DFT results

* a bilayer of SnSSe (Se-Sn-S from the bottom) on ZrS2 in AbC AcB stacking, sites lettered from the bottom, anions in capitals, strained to a common lattice: r2SCAN+rVV10 (remark: not checked against measurements) calculated E_g 1.1 eV
* yttrium-doped ZrO₂ in the polar Pca2_1 phase, Y on 12.5% of cation sites with compensating V_O on 3.12% of O sites, (001) film, -2% biaxial strain, one Zr₂₈Y₄O₆₂ SQS: HSE06 on r2SCAN+rVV10 geometries (remark: not checked against measurements; a more distorted form of the stress-free polar phase is lower) calculated E_g (counting any defect levels) 5.0 eV